Calculated properties

compound, space group, method, imaginary part of the interband dielectric function at 3 eV, imaginary part of the interband dielectric function at 5 eV
YbMnSi, Pnma, DFT (r2SCAN), 11, 7.8